Relaxed structures from a DFT study of Au on Ge's site in GeO2 (P42/mnm)

They can include metastable forms and reference structures, such as a clean host or a free molecule. Learned potentials proposed many of the starting structures, and made any amorphous part.

A periodic cell (AuGe47O96, charge +1), relaxed in HSE06:
144
Lattice="0 8.8155 8.5845 8.8155 0 -8.5845 0 8.8155 -8.5845" pbc="T T T"
O 7.465 7.466 -14.304
Ge 6.612 6.611 -12.877
O 5.26 7.965 -12.878
O 7.958 9.673 -12.87
Ge 4.44 8.849 -11.45
Ge 8.783 13.191 -11.45
Ge 8.812 4.406 -11.443
O 7.455 7.467 -11.442
Ge 8.813 8.818 -11.44
O 5.763 10.172 -11.444
O 7.459 11.868 -11.444
O 7.956 5.257 -10.015
Ge 6.611 6.605 -10.015
O 5.239 7.951 -10.015
O 3.542 9.647 -10.015
O 7.956 9.674 -10.015
Ge 6.611 11.02 -10.015
O 5.266 12.365 -10.015
O 7.984 14.089 -10.015
Ge 8.794 0.022 -8.552
O 7.462 3.055 -8.586
Ge 4.428 4.387 -8.552
Ge 8.812 4.406 -8.586
O 5.751 5.755 -8.581
O 7.455 7.467 -8.587
Ge 4.44 8.848 -8.579
Ge 8.813 8.818 -8.589
O 1.346 10.16 -8.581
O 5.763 10.172 -8.585
O 3.058 11.864 -8.587
O 7.459 11.868 -8.585
Ge 8.782 13.191 -8.579
O 5.767 14.573 -8.587
O 7.471 16.285 -8.581
O 3.068 7.477 -8.497
Ge 6.611 2.204 -7.153
O 7.957 5.258 -7.157
Ge 6.612 6.611 -7.152
O 5.26 7.965 -7.151
O 3.556 9.669 -7.151
O 7.958 9.672 -7.159
Ge 2.202 11.02 -7.152
O 5.264 12.367 -7.159
O 7.962 14.075 -7.151
Ge 6.61 15.429 -7.152
O 7.955 0.861 -7.137
O 5.267 3.548 -7.137
O 3.557 5.259 -7.138
Ge 2.203 6.612 -7.077
O 0.85 7.966 -7.138
Ge 6.611 11.02 -7.144
O 5.758 1.351 -5.722
O 3.057 3.058 -5.719
O 7.464 3.058 -5.722
Ge 4.406 4.409 -5.707
Ge 8.809 4.403 -5.729
O 1.347 5.756 -5.691
O 5.757 5.759 -5.719
O 3.06 7.469 -5.691
O 7.465 7.466 -5.726
Ge 0 8.815 -5.707
Ge 4.413 8.822 -5.716
O 1.35 10.166 -5.719
O 5.758 10.167 -5.723
O 3.057 11.874 -5.726
O 7.464 11.873 -5.723
Ge 4.407 13.224 -5.738
Ge 8.809 13.218 -5.716
O 5.757 14.574 -5.726
O 3.556 0.853 -4.294
Ge 2.202 2.205 -4.293
Ge 6.611 2.205 -4.301
O 5.264 3.552 -4.285
O 3.555 5.261 -4.279
O 7.962 5.259 -4.294
Ge 2.203 6.612 -4.262
Ge 6.61 6.614 -4.293
O 0.852 7.964 -4.279
O 5.265 7.966 -4.288
O 3.557 9.673 -4.288
O 7.955 9.676 -4.308
Ge 2.205 11.019 -4.293
Ge 6.611 11.02 -4.292
O 0.851 12.371 -4.294
O 5.267 12.364 -4.308
O 3.557 14.074 -4.307
O 7.957 14.074 -4.288
O 3.058 3.048 -2.858
Ge 4.409 4.407 -2.856
O 1.348 5.757 -2.851
O 5.767 5.757 -2.858
O 3.059 7.468 -2.851
O 7.471 7.47 -2.864
Ge 4.41 8.818 -2.859
Ge 8.794 8.837 -2.893
O 1.348 10.176 -2.858
O 5.76 10.169 -2.859
O 3.061 11.88 -2.864
O 7.462 11.871 -2.859
Ge 4.428 13.203 -2.893
O 1.338 14.562 -2.948
O 5.751 14.57 -2.864
O 3.069 16.293 -2.948
Ge 2.196 2.204 -1.43
O 0.849 3.549 -1.43
O 3.557 5.259 -1.43
Ge 2.203 6.612 -1.43
Ge 6.611 6.619 -1.43
O 0.85 7.966 -1.43
O 5.266 7.967 -1.43
O 3.558 9.675 -1.43
O 7.97 9.66 -1.43
Ge 2.211 11.02 -1.43
Ge 6.611 11.02 -1.43
O 0.865 12.392 -1.43
O 5.252 12.38 -1.43
O 3.577 14.054 -1.43
Au 2.203 15.428 -1.43
O 0.83 16.802 -1.43
Ge 4.409 4.407 -0.004
O 1.348 5.757 -0.01
O 3.059 7.468 -0.01
Ge 4.41 8.818 -0.001
O 1.348 10.176 -0.003
O 5.76 10.169 -0.001
O 3.061 11.88 0.004
O 1.338 14.562 0.088
O 0.85 3.551 1.428
O 3.555 5.261 1.419
Ge 2.203 6.612 1.402
O 0.852 7.964 1.419
O 5.265 7.966 1.428
O 3.557 9.673 1.428
Ge 2.205 11.019 1.432
O 0.851 12.371 1.434
O 1.347 5.756 2.83
O 3.06 7.469 2.83
Ge 0 8.815 2.846
Ge 4.413 8.822 2.855
O 1.35 10.166 2.859
Ge 2.203 6.612 4.216
O 0.85 7.966 4.278
O 0.85 12.366 4.296
O 1.346 10.16 5.72

A periodic cell (AuGe47O96, net moment 1 μB), relaxed in HSE06:
144
Lattice="0 8.8155 8.5845 8.8155 0 -8.5845 0 8.8155 -8.5845" pbc="T T T"
O 7.451 7.46 -14.291
O 7.97 5.274 -12.878
Ge 6.612 6.613 -12.867
O 5.258 7.96 -12.873
Ge 6.616 11.015 -12.874
O 7.968 9.662 -12.848
Ge 8.808 4.409 -11.449
O 7.461 7.465 -11.433
Ge 4.407 8.816 -11.446
O 5.761 10.163 -11.444
O 7.468 11.87 -11.444
O 7.96 5.259 -10.01
Ge 6.609 6.611 -10.011
O 5.253 7.958 -10.011
O 3.556 9.675 -10.019
O 7.961 9.67 -10.005
Ge 6.61 11.02 -10.015
O 5.263 12.367 -10.016
O 7.956 14.075 -10.019
O 7.476 3.036 -8.59
Ge 4.407 4.408 -8.584
O 5.754 5.755 -8.584
O 3.035 7.477 -8.578
O 7.462 7.463 -8.584
Ge 4.401 8.817 -8.583
O 5.753 10.169 -8.586
O 7.462 11.878 -8.586
Ge 8.814 13.23 -8.583
Ge 6.602 2.214 -7.155
O 5.263 3.553 -7.156
O 3.561 5.254 -7.154
O 7.958 5.253 -7.157
Ge 6.61 6.61 -7.157
O 5.258 7.96 -7.157
O 7.958 9.673 -7.166
Ge 6.605 11.026 -7.16
O 5.256 12.374 -7.154
Ge 2.223 6.592 -7.123
O 3.551 9.667 -7.145
Ge 2.224 11.037 -7.132
O 7.964 14.079 -7.145
Ge 6.594 15.407 -7.132
O 7.959 0.856 -7.049
O 0.927 7.888 -6.949
O 5.758 1.351 -5.72
O 3.06 3.058 -5.725
O 7.465 3.057 -5.72
Ge 4.413 4.402 -5.716
O 1.388 5.708 -5.691
O 5.757 5.755 -5.725
O 3.107 7.427 -5.691
O 7.464 7.462 -5.735
Ge 0.025 8.791 -5.655
Ge 4.408 8.809 -5.719
Ge 8.811 8.819 -5.75
O 1.355 10.179 -5.706
O 5.747 10.174 -5.734
O 3.062 11.883 -5.712
O 7.456 11.884 -5.734
Ge 4.4 13.231 -5.723
O 5.748 14.569 -5.712
O 3.557 0.856 -4.295
O 5.269 3.546 -4.292
O 3.566 5.249 -4.282
O 7.96 5.258 -4.295
Ge 2.219 6.596 -4.274
Ge 6.612 6.612 -4.301
O 5.274 7.971 -4.29
O 3.541 9.66 -4.294
O 7.948 9.682 -4.345
Ge 2.202 11.019 -4.283
Ge 6.595 11.035 -4.309
O 0.855 12.373 -4.288
O 5.248 12.383 -4.301
O 3.546 14.085 -4.291
O 0.866 7.949 -4.239
O 3.066 3.063 -2.871
Ge 4.415 4.401 -2.861
O 5.753 5.749 -2.871
O 7.459 7.452 -2.877
Ge 4.406 8.823 -2.865
Ge 8.79 8.841 -2.928
O 5.707 10.205 -2.892
O 3.058 11.876 -2.858
O 7.426 11.923 -2.892
Ge 0 13.224 -2.861
Ge 4.402 13.229 -2.867
O 1.35 14.574 -2.863
O 5.754 14.573 -2.858
O 3.056 16.281 -2.863
O 1.358 5.747 -2.849
O 3.068 7.457 -2.849
Ge 0.003 8.812 -2.834
O 1.351 10.17 -2.848
O 7.887 9.743 -1.635
Ge 2.221 2.224 -1.451
Ge 6.591 6.594 -1.451
Ge 6.591 11.039 -1.461
O 0.856 16.775 -1.534
O 0.851 3.552 -1.438
O 3.558 5.257 -1.429
Ge 2.21 6.606 -1.424
O 0.856 7.959 -1.417
O 5.263 7.964 -1.438
O 3.556 9.671 -1.426
Ge 2.205 11.022 -1.427
O 0.857 12.378 -1.427
O 5.254 12.377 -1.429
O 3.552 14.079 -1.428
Ge 2.213 15.418 -1.429
Au 0 0 0
O 1.401 1.401 0
O 3.066 3.067 0.001
Ge 0.001 4.401 -0.001
Ge 4.407 4.408 0.001
O 5.749 5.749 0.001
O 1.352 5.754 0.003
O 7.414 7.414 0
O 3.061 7.463 0.003
Ge 0 8.816 0
Ge 4.414 8.814 -0.001
O 1.352 10.168 0.001
O 5.779 10.155 -0.005
O 3.06 11.876 0.001
O 1.339 14.595 0.006
O 0.859 3.557 1.435
O 3.551 5.264 1.432
Ge 2.204 6.611 1.431
O 0.854 7.962 1.422
O 5.258 7.957 1.435
O 3.562 9.673 1.428
Ge 2.206 11.021 1.428
O 0.855 12.372 1.427
O 1.354 10.167 2.849
Ge -0.001 4.407 2.862
O 1.347 5.761 2.861
O 3.054 7.468 2.861
Ge 4.408 8.816 2.862
Ge 0.006 13.222 2.866
Ge 2.199 6.617 4.291
O 0.846 7.969 4.264
Ge 2.203 11.019 4.284
O 0.844 12.357 4.295
O 1.363 10.172 5.707

A periodic cell (AuGe47O96, net moment 1 μB), relaxed in HSE06:
144
Lattice="0 8.8155 8.5845 8.8155 0 -8.5845 0 8.8155 -8.5845" pbc="T T T"
O 7.454 7.455 -14.301
O 7.961 5.262 -12.875
Ge 6.615 6.616 -12.87
O 5.261 7.962 -12.875
O 7.96 9.671 -12.851
Ge 8.814 4.412 -11.447
O 7.464 7.465 -11.437
Ge 4.411 8.815 -11.447
O 5.761 10.163 -11.447
O 7.467 11.869 -11.447
O 7.956 5.258 -10.011
Ge 6.609 6.61 -10.012
O 5.257 7.957 -10.011
O 3.57 9.679 -10.024
O 7.96 9.671 -10.007
Ge 6.606 11.024 -10.016
O 5.264 12.367 -10.029
O 7.952 14.061 -10.024
O 7.477 3.039 -8.584
Ge 4.407 4.408 -8.584
O 5.753 5.754 -8.584
O 3.038 7.478 -8.584
O 7.462 7.463 -8.584
Ge 4.407 8.823 -8.584
O 5.758 10.168 -8.584
O 7.463 11.872 -8.584
Ge 8.807 13.224 -8.584
O 5.258 3.557 -7.155
O 3.556 5.259 -7.155
O 7.956 5.258 -7.157
Ge 6.609 6.61 -7.156
O 5.257 7.957 -7.157
O 7.96 9.671 -7.161
Ge 6.606 11.024 -7.153
O 7.939 0.876 -7.054
Ge 6.594 2.221 -7.147
Ge 2.22 6.595 -7.147
O 0.875 7.94 -7.054
O 3.57 9.679 -7.145
Ge 2.242 11.059 -7.14
O 5.264 12.367 -7.14
O 7.952 14.061 -7.145
Ge 6.572 15.389 -7.14
O 5.748 1.358 -5.717
O 3.058 3.059 -5.725
O 7.457 3.067 -5.717
Ge 4.407 4.408 -5.717
Ge 8.814 4.412 -5.722
O 1.357 5.749 -5.717
O 5.756 5.757 -5.725
O 3.066 7.458 -5.717
O 7.464 7.465 -5.732
Ge -0.001 8.816 -5.666
Ge 4.411 8.815 -5.722
O 1.36 10.177 -5.717
O 5.761 10.163 -5.721
O 3.066 11.883 -5.707
O 7.467 11.869 -5.721
Ge 4.407 13.224 -5.72
O 5.748 14.564 -5.707
Ge 6.607 2.208 -4.288
O 5.261 3.555 -4.294
O 3.554 5.261 -4.294
O 7.961 5.262 -4.293
Ge 2.207 6.608 -4.288
Ge 6.615 6.616 -4.298
O 0.854 7.961 -4.266
O 5.261 7.962 -4.293
O 3.553 9.669 -4.291
O 7.96 9.671 -4.318
Ge 2.199 11.015 -4.286
Ge 6.607 11.023 -4.296
O 0.853 12.369 -4.291
O 5.261 12.37 -4.29
O 3.554 14.077 -4.29
Ge 2.207 15.424 -4.296
O 3.066 3.067 -2.877
Ge 4.407 4.408 -2.864
O 5.748 5.749 -2.877
O 1.347 5.762 -2.862
O 3.053 7.468 -2.862
O 7.454 7.455 -2.867
Ge 4.403 8.817 -2.862
O 1.35 10.167 -2.852
O 5.748 10.174 -2.867
O 3.058 11.874 -2.859
O 7.457 11.882 -2.867
Ge 0 13.22 -2.862
Ge 4.407 13.224 -2.867
O 1.357 14.565 -2.867
O 5.756 14.573 -2.859
O 3.066 16.273 -2.867
Ge -0.001 8.816 -2.839
O 7.939 9.691 -1.53
O 0.875 16.756 -1.53
Ge 2.242 2.243 -1.444
O 0.862 3.571 -1.439
O 3.55 5.265 -1.444
Ge 2.208 6.607 -1.431
Ge 6.572 6.573 -1.444
O 0.854 7.961 -1.423
O 5.244 7.953 -1.439
O 3.557 9.675 -1.427
Ge 2.205 11.021 -1.427
Ge 6.594 11.036 -1.437
O 0.858 12.374 -1.427
O 5.258 12.372 -1.428
O 3.556 14.075 -1.428
Ge 2.22 15.411 -1.437
Au -0.001 0 0
O 1.468 1.469 0
O 3.103 3.104 0
Ge 0.007 4.408 0
Ge 4.407 4.408 0
O 5.711 5.712 0
O 1.352 5.759 0
O 7.346 7.347 0
O 3.056 7.464 0
Ge -0.001 8.816 0
Ge 4.408 8.808 0
O 1.352 10.168 0
O 5.776 10.154 0
O 3.061 11.877 0
O 1.337 14.592 0
O 0.862 3.571 1.44
O 3.55 5.265 1.445
Ge 2.208 6.607 1.432
O 0.854 7.961 1.423
O 5.244 7.953 1.44
O 3.557 9.675 1.427
Ge 2.205 11.021 1.428
O 0.858 12.374 1.427
Ge -0.001 8.816 2.839
O 1.347 5.762 2.863
O 3.053 7.468 2.863
Ge 4.403 8.816 2.863
O 1.35 10.167 2.853
Ge 0 13.22 2.863
O 0.854 7.961 4.267
O 3.553 9.669 4.291
Ge 2.199 11.015 4.286
O 0.853 12.369 4.291
Ge -0.001 8.816 5.667
O 1.36 10.177 5.717

A periodic cell (AuGe47O96, charge -1, net moment 2 μB), relaxed in HSE06:
144
Lattice="0 8.8155 8.5845 8.8155 0 -8.5845 0 8.8155 -8.5845" pbc="T T T"
O 7.449 7.449 -14.294
O 7.967 5.27 -12.878
Ge 6.614 6.615 -12.873
O 5.269 7.968 -12.878
Ge 6.607 11.023 -12.867
O 7.959 9.671 -12.833
Ge 8.808 4.41 -11.448
O 7.462 7.463 -11.434
Ge 4.409 8.808 -11.448
O 5.757 10.165 -11.44
O 7.466 11.874 -11.44
O 7.956 5.261 -10.01
Ge 6.609 6.61 -10.012
O 5.261 7.957 -10.01
O 3.568 9.672 -10.025
O 7.96 9.671 -10.003
Ge 6.606 11.025 -10.013
O 5.264 12.367 -10.025
O 7.959 14.063 -10.025
O 7.475 3.039 -8.584
Ge 4.407 4.408 -8.584
Ge 8.814 4.397 -8.584
O 5.755 5.756 -8.584
O 3.038 7.476 -8.584
O 7.463 7.464 -8.584
Ge 4.397 8.814 -8.584
O 5.755 10.167 -8.584
O 7.464 11.875 -8.584
O 5.26 3.556 -7.155
O 3.555 5.26 -7.155
O 7.956 5.261 -7.158
Ge 6.609 6.61 -7.156
O 5.261 7.957 -7.158
O 7.96 9.671 -7.164
Ge 6.606 11.025 -7.155
Ge 6.611 2.204 -7.132
Ge 2.203 6.612 -7.132
O 3.568 9.672 -7.143
Ge 2.232 11.048 -7.143
O 5.264 12.367 -7.143
O 7.959 14.063 -7.143
Ge 6.583 15.399 -7.143
O 7.903 0.912 -6.954
O 0.912 7.903 -6.954
O 5.713 1.382 -5.697
O 3.058 3.058 -5.722
O 7.433 3.103 -5.697
Ge 4.407 4.408 -5.719
Ge 8.808 4.41 -5.72
O 1.382 5.713 -5.697
O 5.757 5.758 -5.722
O 3.102 7.434 -5.697
O 7.462 7.463 -5.734
Ge -0.001 8.816 -5.671
Ge 4.409 8.808 -5.72
O 1.366 10.182 -5.709
O 5.757 10.165 -5.728
O 3.067 11.883 -5.714
O 7.466 11.874 -5.728
Ge 4.407 13.223 -5.722
O 5.748 14.564 -5.714
O 5.258 3.558 -4.286
O 3.557 5.258 -4.286
O 7.967 5.269 -4.29
Ge 2.207 6.608 -4.283
Ge 6.614 6.615 -4.295
O 5.269 7.968 -4.29
O 3.546 9.663 -4.293
O 7.959 9.671 -4.335
Ge 2.2 11.017 -4.289
Ge 6.607 11.023 -4.301
O 0.847 12.362 -4.293
O 5.258 12.373 -4.297
O 3.557 14.074 -4.297
O 0.855 7.96 -4.248
O 3.067 3.068 -2.87
Ge 4.407 4.408 -2.862
O 5.748 5.748 -2.87
O 1.349 5.758 -2.856
O 7.448 7.449 -2.874
O 3.057 7.467 -2.856
Ge 4.405 8.823 -2.863
O 5.713 10.198 -2.887
O 3.058 11.874 -2.862
O 7.433 11.918 -2.887
Ge 0.007 13.222 -2.864
Ge 4.407 13.223 -2.865
O 1.382 14.529 -2.887
O 5.757 14.573 -2.862
O 3.102 16.249 -2.887
Ge 0 8.816 -2.838
O 1.352 10.168 -2.849
O 7.903 9.728 -1.63
O 0.912 16.719 -1.63
Ge 6.612 11.019 -1.451
Ge 2.203 15.428 -1.451
Ge 2.232 2.233 -1.441
O 0.856 3.568 -1.44
O 3.55 5.265 -1.44
Ge 2.209 6.606 -1.428
Ge 6.583 6.583 -1.441
O 0.855 7.961 -1.419
O 5.247 7.96 -1.44
O 3.554 9.674 -1.425
Ge 2.205 11.022 -1.428
O 0.858 12.37 -1.425
O 5.26 12.371 -1.428
O 3.555 14.076 -1.428
Au 0 0 0
O 1.458 1.458 0
O 3.1 3.101 0.001
Ge 4.407 4.408 0
O 5.714 5.715 0.001
O 1.351 5.756 0.001
O 7.357 7.358 0
O 3.059 7.464 0.001
Ge 0 8.816 0.001
Ge 4.418 8.817 0.001
O 1.351 10.168 0.001
O 5.776 10.156 0
O 3.059 11.875 0.001
Ge 0.001 13.234 0
O 1.34 14.592 0
O 0.856 3.568 1.441
O 3.551 5.265 1.441
Ge 2.209 6.606 1.429
O 0.855 7.961 1.42
O 5.247 7.96 1.441
O 3.554 9.674 1.426
Ge 2.205 11.022 1.429
O 0.858 12.37 1.426
Ge 0 8.816 2.839
O 1.349 5.758 2.857
O 3.058 7.467 2.857
Ge 4.405 8.823 2.865
O 1.352 10.169 2.85
Ge 0.007 13.222 2.864
O 0.855 7.96 4.249
Ge 2.207 6.608 4.283
O 3.546 9.663 4.294
Ge 2.2 11.017 4.29
O 0.847 12.362 4.294
Ge 0 8.816 5.672
O 1.366 10.182 5.71

A periodic cell (AuGe47O96, charge +1), relaxed in DD-r2SCAN (24.9% exact exchange):
144
Lattice="0 8.7384 8.5328 8.7384 0 -8.5328 0 8.7384 -8.5328" pbc="T T T"
O 7.403 7.403 -14.217
Ge 6.554 6.553 -12.799
O 5.217 7.892 -12.801
O 7.887 9.59 -12.792
Ge 8.736 4.367 -11.374
O 7.393 7.405 -11.373
Ge 8.737 8.74 -11.371
Ge 4.4 8.77 -11.381
O 5.71 10.08 -11.375
O 7.397 11.767 -11.375
Ge 8.707 13.077 -11.381
O 7.884 5.214 -9.954
Ge 6.554 6.547 -9.954
O 5.194 7.877 -9.954
O 3.508 9.564 -9.954
O 7.885 9.592 -9.954
Ge 6.554 10.923 -9.954
O 5.222 12.255 -9.954
O 7.913 13.969 -9.954
Ge 8.716 0.023 -8.5
O 7.4 3.031 -8.533
Ge 4.391 4.347 -8.5
Ge 8.736 4.367 -8.534
O 5.699 5.701 -8.528
O 7.393 7.405 -8.535
Ge 8.737 8.74 -8.537
Ge 4.4 8.77 -8.527
O 1.332 10.069 -8.528
O 5.71 10.08 -8.534
O 3.035 11.762 -8.535
O 7.397 11.767 -8.534
Ge 8.707 13.077 -8.527
O 5.715 14.442 -8.535
O 7.408 16.145 -8.528
O 3.045 7.415 -8.444
O 7.883 0.855 -7.093
Ge 6.554 2.185 -7.109
O 5.224 3.515 -7.093
O 3.523 5.215 -7.096
O 7.886 5.215 -7.113
Ge 6.554 6.553 -7.109
O 0.846 7.893 -7.096
O 5.217 7.892 -7.107
O 3.523 9.586 -7.107
O 7.887 9.59 -7.116
Ge 2.183 10.924 -7.109
Ge 6.554 10.923 -7.101
O 5.22 12.256 -7.116
O 7.89 13.954 -7.107
Ge 6.553 15.294 -7.109
Ge 2.184 6.554 -7.033
O 5.705 1.337 -5.687
O 3.033 3.034 -5.685
O 7.402 3.033 -5.687
Ge 4.368 4.37 -5.672
Ge 8.733 4.364 -5.695
O 1.333 5.702 -5.656
O 5.704 5.706 -5.685
O 3.036 7.406 -5.656
O 7.403 7.403 -5.691
Ge 0.001 8.738 -5.672
Ge 4.375 8.744 -5.681
O 1.336 10.074 -5.685
O 5.705 10.075 -5.688
O 3.033 11.772 -5.691
O 7.402 11.772 -5.688
Ge 4.368 13.109 -5.703
Ge 8.733 13.102 -5.681
O 5.704 14.444 -5.691
O 3.523 0.848 -4.268
Ge 2.183 2.186 -4.267
Ge 6.554 2.185 -4.274
O 5.22 3.518 -4.259
O 3.521 5.217 -4.253
O 7.89 5.216 -4.268
Ge 6.553 6.555 -4.267
O 0.848 7.891 -4.253
O 5.221 7.893 -4.262
O 3.523 9.591 -4.262
O 7.883 9.594 -4.282
Ge 2.186 10.923 -4.267
Ge 6.554 10.923 -4.267
O 0.846 12.26 -4.268
O 5.224 12.253 -4.282
O 3.523 13.954 -4.28
O 7.886 13.954 -4.262
Ge 2.184 6.554 -4.236
Ge 8.716 8.761 -2.875
Ge 4.391 13.085 -2.875
O 1.324 14.432 -2.931
O 3.045 16.153 -2.931
O 3.035 3.024 -2.84
Ge 4.37 4.368 -2.838
O 1.333 5.703 -2.833
O 5.715 5.704 -2.84
O 3.035 7.405 -2.833
O 7.408 7.407 -2.847
Ge 4.372 8.741 -2.841
O 1.334 10.084 -2.84
O 5.708 10.077 -2.843
O 3.037 11.778 -2.847
O 7.4 11.769 -2.843
O 5.699 14.44 -2.847
Ge 2.177 2.185 -1.421
O 0.844 3.515 -1.421
O 3.523 5.215 -1.421
Ge 2.184 6.554 -1.421
Ge 6.554 6.561 -1.421
O 0.846 7.893 -1.421
O 5.223 7.894 -1.421
O 3.525 9.593 -1.421
O 7.896 9.581 -1.421
Ge 2.192 10.923 -1.421
Ge 6.554 10.923 -1.421
O 0.861 12.283 -1.421
O 5.211 12.266 -1.421
O 3.548 13.929 -1.421
Au 2.184 15.293 -1.421
O 0.821 16.656 -1.421
Ge 4.37 4.368 -0.004
O 1.333 5.703 -0.009
O 3.035 7.405 -0.009
Ge 4.372 8.741 -0.001
O 1.334 10.084 -0.002
O 5.708 10.077 0
O 3.037 11.778 0.004
O 1.324 14.432 0.088
O 0.846 3.517 1.419
O 3.521 5.217 1.411
Ge 2.184 6.554 1.393
O 0.848 7.891 1.411
O 5.221 7.893 1.419
O 3.523 9.591 1.419
Ge 2.186 10.923 1.424
O 0.846 12.26 1.425
O 1.333 5.702 2.814
O 3.036 7.406 2.814
Ge 0.001 8.738 2.83
Ge 4.375 8.744 2.838
O 1.336 10.074 2.842
Ge 2.184 6.554 4.19
O 0.846 7.893 4.253
O 0.846 12.255 4.271
O 1.332 10.069 5.686

A periodic cell (AuGe47O96, net moment 1 μB), relaxed in DD-r2SCAN (24.9% exact exchange):
144
Lattice="0 8.7384 8.5328 8.7384 0 -8.5328 0 8.7384 -8.5328" pbc="T T T"
O 7.392 7.393 -14.214
O 7.889 5.219 -12.797
Ge 6.557 6.558 -12.792
O 5.218 7.89 -12.797
O 7.888 9.589 -12.772
Ge 8.737 4.374 -11.377
O 7.401 7.402 -11.367
Ge 4.372 8.738 -11.377
O 5.708 10.072 -11.377
O 7.405 11.768 -11.377
Ge 6.551 6.552 -9.951
O 3.536 9.597 -9.963
Ge 6.549 10.928 -9.954
O 5.221 12.256 -9.967
O 7.879 13.94 -9.963
O 7.884 5.215 -9.95
O 5.213 7.885 -9.95
O 7.888 9.589 -9.946
O 7.415 3.014 -8.532
Ge 4.369 4.37 -8.532
O 5.7 5.701 -8.532
O 3.013 7.416 -8.532
O 7.4 7.401 -8.532
Ge 4.367 8.747 -8.532
O 5.705 10.076 -8.532
O 7.4 11.771 -8.532
Ge 8.73 13.109 -8.532
Ge 6.536 2.202 -7.102
O 5.215 3.523 -7.112
O 3.522 5.216 -7.112
O 7.884 5.214 -7.113
Ge 2.201 6.538 -7.102
Ge 6.551 6.552 -7.112
O 5.213 7.885 -7.113
O 3.536 9.597 -7.1
O 7.888 9.589 -7.117
Ge 6.549 10.928 -7.109
Ge 2.223 10.962 -7.096
O 5.22 12.256 -7.096
O 7.879 13.94 -7.1
Ge 6.514 15.254 -7.096
O 7.867 0.871 -7.008
O 0.871 7.868 -7.008
O 5.695 1.344 -5.681
O 3.034 3.035 -5.689
O 7.394 3.043 -5.681
Ge 4.368 4.37 -5.682
Ge 8.737 4.373 -5.686
O 1.343 5.696 -5.681
O 5.703 5.704 -5.689
O 3.042 7.395 -5.681
O 7.401 7.402 -5.696
Ge 4.372 8.738 -5.686
O 1.345 10.084 -5.681
O 5.708 10.072 -5.686
O 3.042 11.781 -5.671
O 7.405 11.768 -5.686
Ge 4.368 13.108 -5.684
O 5.695 14.435 -5.671
Ge -0.001 8.739 -5.63
O 3.519 0.849 -4.266
Ge 6.55 2.188 -4.261
O 0.848 3.52 -4.266
O 5.217 3.521 -4.267
O 3.52 5.218 -4.267
O 7.889 5.219 -4.266
Ge 2.187 6.551 -4.261
Ge 6.557 6.558 -4.271
O 5.218 7.89 -4.266
O 3.519 9.587 -4.264
O 7.887 9.589 -4.291
Ge 2.18 10.919 -4.259
Ge 6.55 10.927 -4.269
O 0.848 12.258 -4.264
O 5.217 12.259 -4.263
O 3.52 13.956 -4.263
Ge 2.187 15.289 -4.269
O 0.85 7.889 -4.24
O 3.042 3.043 -2.859
O 5.695 5.696 -2.859
Ge 4.369 4.37 -2.846
O 1.332 5.709 -2.844
O 3.029 7.406 -2.844
O 7.392 7.393 -2.849
Ge -0.001 8.739 -2.821
Ge 4.365 8.74 -2.844
O 1.336 10.075 -2.834
O 5.695 10.082 -2.849
O 3.034 11.773 -2.841
O 7.394 11.782 -2.849
Ge 0 13.104 -2.844
Ge 4.368 13.108 -2.848
O 1.343 14.434 -2.849
O 5.703 14.443 -2.841
O 3.042 16.134 -2.849
O 7.866 9.61 -1.522
O 0.87 16.606 -1.522
Ge 2.223 2.224 -1.435
O 0.858 3.537 -1.43
O 3.517 5.222 -1.435
Ge 2.188 6.55 -1.422
Ge 6.514 6.516 -1.435
O 0.849 7.889 -1.413
O 5.201 7.881 -1.43
O 3.524 9.593 -1.417
Ge 2.186 10.925 -1.418
Ge 6.536 10.94 -1.428
O 0.853 12.263 -1.417
O 5.215 12.262 -1.419
O 3.522 13.954 -1.419
Ge 2.201 15.276 -1.428
Au -0.001 0 0.001
O 1.456 1.457 0.001
O 3.079 3.08 0.001
Ge 0.007 4.368 0.001
Ge 4.368 4.37 0.001
O 1.337 5.706 0.001
O 5.658 5.659 0.001
O 7.281 7.282 0.001
O 3.032 7.401 0.001
Ge -0.001 8.739 0.001
Ge 4.37 8.731 0.001
O 1.337 10.077 0.001
O 5.724 10.062 0.001
O 3.037 11.776 0.001
O 1.322 14.463 0.001
O 0.858 3.537 1.433
O 3.517 5.222 1.437
Ge 2.188 6.55 1.424
O 0.849 7.889 1.416
O 5.201 7.88 1.433
O 3.524 9.593 1.42
Ge 2.186 10.925 1.42
O 0.853 12.263 1.42
O 1.332 5.709 2.847
O 3.029 7.406 2.847
Ge -0.001 8.739 2.823
Ge 4.365 8.74 2.846
O 1.336 10.075 2.837
Ge 0 13.104 2.846
O 0.849 7.889 4.242
Ge 2.18 10.919 4.261
Ge -0.001 8.739 5.633
O 1.345 10.084 5.684
